Calculated properties

[transition-state theory on rev-vdW-DF2//r²SCAN+rVV10] clean (100) surface of TiN, reaction [C6H6N]* + Mo(PhEt)2 → [C6H6N]Mo(PhEt)* + PhEt (Mo(PhEt)2 = bis(ethylbenzene)molybdenum) at a full inhibitor layer of aniline (bound by aniline → C6H6N* + ½ H2; 4.5 per nm²), less one molecule per cell,, 1.78 nm² cell, gas at 10 Pa (remark: not checked against measurements; a higher saddle may lie on the way; a structure isn't fully relaxed; no saddle was found; the products lie above the transition state; with estimated vibrations): base-10 logarithm of the per-site net rate in s⁻¹ at 150 °C, assuming no competing reactions = -11.4, base-10 logarithm of the per-site net rate in s⁻¹ at 350 °C, assuming no competing reactions = -7.3
[optB88-vdW//r²SCAN+rVV10] clean WC(0001) (W-terminated), tricarbonyl(2,3-dimethylbutadiene)ruthenium adsorbed, 0.88 nm² cell (remark: not checked against measurements): molecular adsorption energy, E(surface + molecule) − E(surface) − E(molecule) = -4.99 eV
[HSE06-D3(BJ)//r²SCAN+rVV10] p(2×2) asymmetric-dimer structure of clean Ge(100), reaction Ge2H6 → GeH3* + GeH3*, 1.28 nm² cell (remark: r2SCAN+rVV10 missed its lab check on barriers; a lower path may exist; an approximate top, which may be no true saddle): activation barrier from the adsorbed state = 0.52 eV, ΔETS (vs. separated reactants) = -0.28 eV
[optB88-vdW//r²SCAN+rVV10] β-Si3N4(0001) surface with OH and NH densities of 6.0 and 6.0 nm⁻², respectively, reaction O-H* + Mo(PhEt)2 → O-Mo(PhEt)(PhEt·H)* (Mo(PhEt)2 = bis(ethylbenzene)molybdenum), 1.50 nm² cell (remark: not checked against measurements; the slab has a lower form): ΔE, separated reactants → adsorbed products = -0.60 eV
[r²SCAN+rVV10] non-crystalline HfO2 with 6.7 surface OH groups per square nanometer, reaction C7H8N* + H* → toluidine at a full inhibitor layer of p-toluidine (bound by toluidine + OH* → C7H8N* + H2O; 4.2 per nm²), 1.19 nm² cell (remark: one patch of a glass that a learned potential made): dTS(H–N) of the bond formed in the reaction = 1.31 Å, O–H separation at the saddle point for the bond that breaks = 1.18 Å, N–Hf separation at the saddle point for the bond that breaks = 2.33 Å, TS imaginary frequency (lower bound) = 1030 cm-1, ZPE correction to Ea = -0.11 eV
[optB88-vdW//r²SCAN+rVV10] bare Cu(111), reaction [C6H5O]* + HfCl4 → Cl* + [C6H5O]HfCl3 at a full inhibitor layer of phenol (bound by phenol → C6H5O* + ½ H2; 4.7 per nm²), 1.48 nm² cell (remark: not checked against measurements; a lower path may exist; from a constrained structure, not a true saddle; the top may be a constrained point on the way into the layer): ΔETS (vs. separated reactants) = 0.48 eV
[HSE06-D3(BJ)//r²SCAN+rVV10] Si0.5Ge0.5(100)-(2×1), with one H on each dimer atom, reaction Ge-H* + MoO2Cl2 → Ge-(MoO2Cl2·H)*, 1.22 nm² cell (remark: not checked against measurements; one random arrangement of the alloy): ΔE, separated reactants → adsorbed products = -0.40 eV
[optB88-vdW//r²SCAN+rVV10] a-MoO3 with 4.1 OH/nm² (Mo native oxide model), reaction Ru(EtCp)2 → C14H17Ru* + H* (by C-H scission; Ru(EtCp)2 = bis(ethylcyclopentadienyl)ruthenium) at a full inhibitor layer of aniline (bound by aniline + OH* → C6H6N* + H2O; 2.7 per nm²), 1.46 nm² cell (remark: not checked against measurements; from a constrained structure, not a true saddle; one patch of a glass that a learned potential made): ΔETS (vs. separated reactants) = 0.33 eV, activation barrier from the adsorbed state = 1.61 eV, transition-state energy difference between the inhibited and uninhibited surfaces (inhibited − uninhibited, each at its best site) = 0.46 eV
[transition-state theory on optB88-vdW//r²SCAN+rVV10] bare W(110), bis(ethylbenzene)molybdenum adsorbed on a full inhibitor layer of butanethiol (bound by BuSH → C4H9S* + ½ H2; 6.1 per nm²), less one molecule per cell,, 1.48 nm² cell, gas at 10 Pa (remark: not checked against measurements; a structure isn't fully relaxed; the reference layer relaxed to a lower form; with estimated vibrations): log10 of the equilibrium fractional coverage by the intact molecule at 250 °C, ignoring reactions = -7.6
[ωB97M-V//r²SCAN+rVV10] amorphous SiO2 with 4.1 OH per nm², reaction O-[C3H9Si]* + Co(iPr-amd)2 → O-Co(iPr-amd)* + [C3H9Si]iPr-amd (Co(iPr-amd)2 = bis(N,N'-diisopropylacetamidinato)cobalt) at a full inhibitor layer of (dimethylamino)trimethylsilane (bound by SiMe3(NMe2) + H* → SiC3H9* + C2H7N; 2.8 per nm²), 1.45 nm² cell (remark: not checked against measurements; a higher saddle may lie on the way; from a constrained structure, not a true saddle; one patch of a glass that a learned potential made; the slab has a lower form): ΔETS (vs. separated reactants) = 1.53 eV, activation barrier from the adsorbed state = 2.49 eV
[r²SCAN+rVV10] non-crystalline Al2O3 with 7.2 surface OH groups per square nanometer, reaction O-[C6H12BO2]* + MoCl5 → O-MoCl4* + [C6H12BO2]Cl at a full inhibitor layer of pinacolborane (bound by HBpin + H* → BC6H12O2* + H2; 2.7 per nm²), less one molecule per cell,, 1.11 nm² cell (remark: an unconfirmed saddle; one patch of a glass that a learned potential made; the slab has a lower form): QTAIM charge of the reacting O atom at the transition state = -1.11 e, QTAIM charge of the reacting B atom at the transition state = 2.31 e, QTAIM charge of the reacting Mo atom at the transition state = 2.26 e, QTAIM charge of the reacting Cl atom at the transition state = -0.73 e
[transition-state theory on r²SCAN+rVV10] Si(100)-(2×1):Cl with one Cl per dimer atom, (cyclopentadienyl)tris(dimethylamido)hafnium adsorbed, 1.18 nm² cell, gas at 10 Pa (remark: not checked against measurements; an electron probably moves on adsorption): log10 of the equilibrium fractional coverage by the intact molecule at 250 °C, ignoring reactions = -9.8
[transition-state theory on optB88-vdW//r²SCAN+rVV10] hydroxylated (0001) surface of hexagonal La2O3 with 10.0 OH groups per nm², MoCl5 adsorbed on a full inhibitor layer of butanethiol (bound by BuSH + OH* → C4H9S* + H2O; 5.8 per nm²), 1.20 nm² cell (remark: not checked against measurements; the slab has a lower form; the surface has many forms, and lower ones may exist; with estimated vibrations): log10 of the molecular desorption rate constant in s⁻¹ at 250 °C = 11.6, log10 of the molecular desorption rate constant in s⁻¹ at 400 °C = 12.7
[rev-vdW-DF2//r²SCAN+rVV10] hydroxylated monoclinic ZrO2(-111), with 4.5 bridging OH per nm², reaction O-H* + Ru(tmm)(CO)3 → O-Ru(CO)3(tmm·H)* (Ru(tmm)(CO)3 = tricarbonyl(trimethylenemethane)ruthenium) at a full inhibitor layer of ethanol (bound by EtOH + OH* → C2H5O* + H2O; 4.5 per nm²), less one molecule per cell,, 1.33 nm² cell (remark: not checked against measurements; other bonds change too): ΔE, separated reactants → adsorbed products = -0.74 eV
[transition-state theory on optB88-vdW//r²SCAN+rVV10] GaN(0001) with 0.75 ML OH + 0.25 ML H2O on the surface Ga atoms, reaction MoCl5 → MoCl5* (in which the surface's O-H bond parts), 1.05 nm² cell, gas at 10 Pa (remark: r2SCAN+rVV10 missed its lab check on sticking probabilities; a lower, reacted state exists; from a constrained structure, not a true saddle; includes a surface proton's move; the polar slab has an unscreened field; the slab has a lower form; with estimated vibrations): log k (base 10, k in s⁻¹) for the surface reaction from the adsorbed state at 250 °C = 0.6
[transition-state theory on r²SCAN+rVV10] bare Ru(0001) surface, reaction HfCp(NMe2)3 → C11H22HfN3* + H* (by C-H scission; HfCp(NMe2)3 = (cyclopentadienyl)tris(dimethylamido)hafnium) at a full inhibitor layer of 1-octanethiol (bound by OctSH → C8H17S* + ½ H2; 5.7 per nm²), less one molecule per cell,, 1.57 nm² cell, gas at 10 Pa (remark: not checked against measurements; from a constrained structure, not a true saddle; the final products' energy is unknown; the inhibitors move aside, over an unknown barrier; the reference layer relaxed to a lower form; with estimated vibrations): base-10 logarithm of the per-site net rate in s⁻¹ at 150 °C, assuming no competing reactions = -41.8, base-10 logarithm of the per-site net rate in s⁻¹ at 250 °C, assuming no competing reactions = -35.1, base-10 logarithm of the per-site net rate in s⁻¹ at 350 °C, assuming no competing reactions = -30.6
[transition-state theory on rev-vdW-DF2//r²SCAN+rVV10] clean (001) surface of C54-TiSi2, reaction HfCl4 → HfCl3* + Cl* at a full inhibitor layer of pyridine (bound by pyridine → C5H4N* + H*; 3.8 per nm²), less one molecule per cell,, 1.57 nm² cell, gas at 10 Pa (remark: not checked against measurements; a higher saddle may lie on the way; the product can fall back, so it assumes a further step that takes 1 s; the slab has a lower form; with estimated vibrations): base-10 logarithm of the per-site net rate in s⁻¹ at 150 °C, assuming no competing reactions = -18.0, base-10 logarithm of the per-site net rate in s⁻¹ at 250 °C, assuming no competing reactions = -14.6, base-10 logarithm of the per-site net rate in s⁻¹ at 350 °C, assuming no competing reactions = -12.3
[r²SCAN+rVV10] bare Mo(110), MoF6 adsorbed on a full inhibitor layer of bis(dimethylamino)dimethylsilane (bound by SiMe2(NMe2)2 → SiC6H17N2* + ½ H2; 2.0 per nm²), 1.54 nm² cell (remark: the adsorbed precursor is ionized, so this holds only at about one per cell): minimum interatomic distance between F of the adsorbed molecule and H of the inhibitor layer = 2.13 Å, vertical distance of the precursor's Mo above the undisturbed layer's highest heavy atom = 0.8 Å, sum of the Bader net atomic charges over the adsorbed molecule = -1.09 e
[transition-state theory on r²SCAN+rVV10] bare cubic TaN(100), distorted, tetrakis(dimethylamido)hafnium adsorbed on a full inhibitor layer of aniline (bound by aniline → C6H6N* + ½ H2; 3.9 per nm²), less one molecule per cell,, 1.54 nm² cell (remark: not checked against measurements; its electronic state is in doubt; the ideal slab's distortion is peculiar to this cell; with estimated vibrations): molecular desorption activation energy from the local Arrhenius slope at 250 °C = 1.08 eV, log10(A_des / s⁻¹) for molecular desorption at 250 °C = 19.1, log10 of the molecular desorption rate constant in s⁻¹ at 150 °C = 6.2, log10 of the molecular desorption rate constant in s⁻¹ at 250 °C = 8.7, log10 of the molecular desorption rate constant in s⁻¹ at 350 °C = 10.3
[transition-state theory on optB88-vdW//r²SCAN+rVV10] bare Co(0001) surface, dichlorobis(cyclopentadienyl)hafnium adsorbed, 0.84 nm² cell (remark: not checked against measurements; crowded by its periodic images; the adsorbed molecule has a nearly broken bond): molecular desorption activation energy from the local Arrhenius slope at 250 °C = 1.61 eV, log10 of the molecular desorption rate constant in s⁻¹ at 150 °C = -1.1, log10 of the molecular desorption rate constant in s⁻¹ at 250 °C = 2.6, log10 of the molecular desorption rate constant in s⁻¹ at 350 °C = 5.1, log10 of the molecular desorption rate constant in s⁻¹ at 450 °C = 6.8
[r²SCAN+rVV10] native oxide of Co metal (wurtzite CoO(0001) model, 5.7 bridging OH groups per nm²), reaction [C2H5O]* + Hf(NMe2)4 → NMe2* + [C2H5O]Hf(NMe2)3 (Hf(NMe2)4 = tetrakis(dimethylamido)hafnium) at a full inhibitor layer of ethanol (bound by EtOH + OH* → C2H5O* + H2O; 5.7 per nm²), 1.40 nm² cell (remark: an unconfirmed saddle): reacting Hf···O separation at the transition state = 3.62 Å, reacting N···Co separation at the transition state = 3.03 Å, reacting Hf···N separation at the transition state = 2.14 Å
[transition-state theory on rev-vdW-DF2//r²SCAN+rVV10] a-Ta2O5/O-Ru(EtCp)* with 4.7 OH nm⁻², formed via O-H* + Ru(EtCp)(dmpd) → O-Ru(EtCp)* + Hdmpd, reaction Ru(EtCp)* + H2 → RuH* + EtCpH, 1.27 nm² cell, gas at 10 Pa (remark: not checked against measurements; a bond of the adsorbed molecule is much longer than in the gas; a structure isn't fully relaxed; from a constrained structure, not a true saddle; one patch of a glass that a learned potential made; the precursor's own reaction is doubtful; the slab has a lower form; with estimated vibrations): base-10 logarithm of the per-site net rate in s⁻¹ at 150 °C, assuming no competing reactions = -38.8, base-10 logarithm of the per-site net rate in s⁻¹ at 250 °C, assuming no competing reactions = -29.9, base-10 logarithm of the per-site net rate in s⁻¹ at 350 °C, assuming no competing reactions = -23.9, base-10 logarithm of the per-site net rate in s⁻¹ at 450 °C, assuming no competing reactions = -19.6
[r²SCAN+rVV10] Cu2O(100) with 5.6 bridging OH per nm² (a model of copper's native oxide), carrying the product of O-H* + Mo(MeCp)(CO)2(NO) → O-Mo(CO)2(NO)* + MeCpH, reaction Mo(CO)2(NO)* + H2 → Mo(CO)(NO)(H2)* + CO, 1.43 nm² cell (remark: not checked against measurements; the reference surface relaxed to a lower form; the surface rearranged as it relaxed): ΔE, separated reactants → adsorbed products = 1.05 eV, reaction energy to the fully separated products, referenced to the separated reactants = 1.31 eV, ΔE_des (gaseous product) = 0.26 eV
[transition-state theory on optB88-vdW//r²SCAN+rVV10] disordered RuO2 layer on Ru(0001), with 3.8 OH per nm² (a model of ruthenium's native oxide), tricarbonyl(trimethylenemethane)ruthenium adsorbed on a full inhibitor layer of butylphosphonic acid (bound by BuPO3H2 + OH* → PC4H10O3* + H2O; 3.8 per nm²), 1.57 nm² cell (remark: not checked against measurements; its electronic state is in doubt; one patch of a glass that a learned potential made; with estimated vibrations): molecular desorption activation energy from the local Arrhenius slope at 250 °C = 0.76 eV, log10 of the molecular desorption rate constant in s⁻¹ at 150 °C = 8.5, log10 of the molecular desorption rate constant in s⁻¹ at 250 °C = 10.2, log10 of the molecular desorption rate constant in s⁻¹ at 350 °C = 11.4
[transition-state theory on HSE06-D3(BJ)//r²SCAN+rVV10] amorphous WO3 with 4.1 OH per nm² (a model of tungsten's native oxide), (2,4-dimethylpentadienyl)(ethylcyclopentadienyl)ruthenium adsorbed, 1.46 nm² cell, gas at 10 Pa (remark: not checked against measurements; one patch of a glass that a learned potential made): log10 of the equilibrium fractional coverage by the intact molecule at 250 °C, ignoring reactions = -4.1